DFT results

compound, space group, case, functional, result
ordered Zr0.25Ti0.75C, "I4/mmm, #139", -, DFT (r2SCAN), resistivity from phonons at 300 K (in the basal plane) 19.27 μΩ cm; resistivity from phonons at 300 K (along c) 16.61 μΩ cm; electron-phonon coupling constant λ 0.232; electrons' mean free path at 300 K 17.27 nm
CaCuNiP2, "I-4m2, #119", -, DFT (PBEsol), lowest optical phonon at the zone centre (negative if imaginary) 115.8 cm⁻¹; resistivity from phonons at 300 K (in the basal plane) 13.24 μΩ cm; resistivity from phonons at 300 K (along c) 10.51 μΩ cm; electron-phonon coupling constant λ 0.193; electrons' mean free path at 300 K 14.94 nm
Al3P2As, I-4m2, +1.5% biaxial strain in the (001) plane, PET-OMat-S (machine-learned potential), "energy relative to the unstrained cell 3.541 meV/atom; mean in-plane stress, positive in tension 1.710 GPa"
BaZnGa, "P63/mmc, #194", -, hybrid DFT (HSE06), energy of formation -0.31 eV per atom